Compound & Space group & System & Method & Remark & Result \\
\hline
Ge2Hf3 & P4/mbm, #127 & - & MN15-L & - & electronic density of states near the Fermi level (within about 0.4 eV) 0.630 states/eV per atom \\
GaIrMn2 & P4/mmm, #123 & Ge dopant on a Ga site (Ge_Ga), 1-in-8 replacement & GGA-PBEsol & not the ground state; doubtful: the average over energy may be far from the value at the Fermi level itself, and can even change the other way & electronic density of states near the Fermi level (within about 0.4 eV) 0.858 states/eV per atom; spin polarization P close to the Fermi level 5.87 % \\
Au9LaZn3 & P-1, #2 & - & SG4 & - & electronic density of states near the Fermi level (within about 0.4 eV) 0.352 states/eV per atom \\
B4NbTi2 & Immm, #71 & Zr dopant on a Nb site (Zr_Nb), 1-in-5 replacement & SCAN & - & electronic density of states near the Fermi level (within about 0.4 eV) 0.302 states/eV per atom \\
IrMoSi & Pnma, #62 & Ga dopant on a Si site (Ga_Si), 1-in-8 replacement & HISS & doubtful: the cell isn't fully relaxed & electronic density of states near the Fermi level (within about 0.4 eV) 0.270 states/eV per atom \\
Co2NiTe4 & I4_1/amd, #141 & neutral Co-on-Ni antisite (Co_Ni), 28-atom simulation cell & HSE & - & electronic density of states near the Fermi level (within about 0.4 eV) 0.366 states/eV per atom \\
Ag3Au12Pd & P4/mmm, #123 & neutral Ag vacancy (V_Ag) (site 1 of 2), 32-atom simulation cell & GGA-PBEsol & - & electronic density of states near the Fermi level (within about 0.4 eV) 0.322 states/eV per atom \\
BSb2Ti6 & P-62m, #189 & - & r2SCAN+D3(BJ)-ATM+SOC & - & electronic density of states near the Fermi level (within about 0.4 eV) 0.568 states/eV per atom \\
AuBiSr & F-43m, #216 & - & BLYP & - & electronic density of states near the Fermi level (within about 0.4 eV) 0.200 states/eV per atom \\
Pt8Ti & I4/mmm, #139 & Au dopant on a Pt site (Au_Pt) (next to 11 Pt and 1 Ti), dopant: Au, 12.5% & GGA-PBEsol & - & electronic density of states near the Fermi level (within about 0.4 eV) 0.804 states/eV per atom \\
ordered Mg1.5Cd1.5La4Ge & I4/mmm, #139 & - & SG4 & - & electronic density of states near the Fermi level (within about 0.4 eV) 0.957 states/eV per atom; mixing energy relative to Mg3La4Ge and Cd3La4Ge in the P4/mmm structure 3.752 meV atom⁻¹ \\
PdTeI & P42/mmc & S substituting for Te, 1 in 8 & optPBE-vdW & doubtful & electronic density of states near the Fermi level (within about 0.4 eV) 0.506 states/eV per atom \\
Ca2Mg3Ga & R-3m & - & GGA-PBEsol & - & electronic density of states near the Fermi level (within about 0.4 eV) 0.622 states/eV per atom \\
C3Hf5N3Zr & P3m1, #156 & neutral H in an interstitial position (H_i), 36-atom simulation cell & HSE & - & electronic density of states near the Fermi level (within about 0.4 eV) 0.179 states/eV per atom \\
CaCu2Zr & P4/mmm, #123 & Ta dopant on a Zr site (Ta_Zr), 1-in-8 replacement & BEEF-vdW & - & electronic density of states near the Fermi level (within about 0.4 eV) 0.814 states/eV per atom \\
HfNbNiSi2 & C2/m, #12 & Mn dopant on a Ni site (Mn_Ni), 1-in-6 replacement & GGA-PBEsol & - & electronic density of states near the Fermi level (within about 0.4 eV) 0.530 states/eV per atom \\
C11NO3Zr15 & Cm, #8 & - & GGA-PBEsol & - & electronic density of states near the Fermi level (within about 0.4 eV) 0.298 states/eV per atom \\
Mo5CuAl2 & P-4m2 & neutral Al vacancy, 32-atom cell & HSE & - & electronic density of states near the Fermi level (within about 0.4 eV) 0.451 states/eV per atom \\
ordered Ba0.5Sr0.5IrRh2In4 & P2/m, #10 & - & r2SCAN+SOC & - & electronic density of states near the Fermi level (within about 0.4 eV) 0.507 states/eV per atom \\
γ-TiCu & P4/nmm & Li substituting for Cu, 5% Li & HSEsol & - & electronic density of states near the Fermi level (within about 0.4 eV) 0.428 states/eV per atom \\
Ag3Mg4 & R-3, #148 & neutral Mg-on-Ag antisite (Mg_Ag), 28-atom simulation cell & HSE & doubtful & electronic density of states near the Fermi level (within about 0.4 eV) 0.280 states/eV per atom \\
AsRhZr & P31m, #157 & neutral Rh vacancy (V_Rh), 27-atom simulation cell & GGA-PBEsol & - & electronic density of states near the Fermi level (within about 0.4 eV) 0.550 states/eV per atom \\
NbOSc3 & Pm-3m, #221 & - & HSE & - & electronic density of states near the Fermi level (within about 0.4 eV) 0.795 states/eV per atom \\
B2Co9Ge4 & I-42m, #121 & neutral native Co interstitial (Co_i), 30-atom simulation cell & HSE & - & electronic density of states near the Fermi level (within about 0.4 eV) 0.183 states/eV per atom; spin polarization P close to the Fermi level 13.98 %; M_tot per cell 19.01 Bohr magnetons; max. atomic spin moment m_s 1.495 Bohr magnetons \\